With r²SCAN+rVV10, we obtain for the ligand transfer F* + NbCl5 → Cl* + NbFCl4, which hands Cl to a top Al atom (originally bonded to 2 O and 2 F) on amorphous Al2O3 with 7.2 F per nm² (1.11 nm² cell) (remark: one patch of a glass that a learned potential made; the surface is metastable, as it has a lower form) a Cl-Al separation at the saddle point (bond formed in the reaction) of 2.15 Å, a Nb-F separation at the saddle point (bond formed in the reaction) of 1.95 Å, an interatomic Nb-Cl distance in the activated complex (bond cleaved by the reaction) of 3.38 Å, an interatomic F-Al distance in the activated complex (bond cleaved by the reaction) of 2.11 Å and a lower bound on the imaginary frequency of the transition state of 58 cm⁻¹.